First-principles data

compound	space group	case	functional	remark	result
Sc3PdAl3Ge2	P-62m	-	DFT (r2SCAN)	-	enthalpy of formation -0.84 eV/atom
Ga4Ba3O9	R-3m, #166	(01-15) surface plane	DFT (r2SCAN)	perhaps lowered by a distortion	surface formation energy 0.60 J m-2